Computed values

beta-Ti6Sn5 by r2SCAN (remark: the magnetic order is undecided) → site magnetic moment (max.) 0.40 μ_B, saturation magnetisation μ_0M_s 0.00 T, modulus of the electron spin polarization P(EF) 0.00 %, lowest energy among non-FM spin configurations, referenced to FM -1 meV per magnetic atom
Mg6 Mo2 O9 in P-31m, #162 by HSE06 → site magnetic moment (max.) 1.55 μ_B, saturation magnetisation μ_0M_s 0.00 T
Ge1 O6 Ru1 Ti1 in Cmm2, #35 by r2SCAN → site magnetic moment (max.) 1.04 μ_B
Sn2 V1 W1 in Cmmm, #65 by r2SCAN → site magnetic moment (max.) 1.11 μ_B, saturation magnetisation μ_0M_s 0.00 T, modulus of the electron spin polarization P(EF) 0.00 %, lowest energy among non-FM spin configurations, referenced to FM -7 meV per magnetic atom